Computed values

When Ba4MgTe5 (R-3m) is calculated with DFT (LDA), the mean atomic volume is 37.3 Å³ per atom.
When VIr2Zn (P4/mmm) (-1% biaxial strain in the (001) plane) is calculated with DFT (r2SCAN), the mean atomic volume is 13.6 Å³ per atom.
When tetragonal CdZn2SeTe2 (I-4m2) is calculated with hybrid DFT (HSE06), the mean atomic volume is 28.9 Å³ per atom.
When cubic intermetallic LiAgPtSn (F-43m) is calculated with DFT (r2SCAN), the mean atomic volume is 16.8 Å³ per atom.
When orthorhombic nickel yttrium selenide NiYSe (Amm2) is calculated with hybrid DFT (HSE06), the mean atomic volume is 17.9 Å³ per atom.
We ran optPBE-vdW on cubic Kr (krypton) (Pm-3n) (under an applied pressure of 3 GPa) and found that its mean atomic volume is 35.9 Å³ per atom.
When tetragonal intermetallic WPd2Ag (P4/mmm) is calculated with DFT (PBEsol), the mean atomic volume is 15.2 Å³ per atom.
We ran hybrid DFT (HSE06) on orthorhombic ordered Cd0.2Mg0.8S0.4Se0.6 (Imm2) and found that its mean atomic volume is 25.3 Å³ per atom.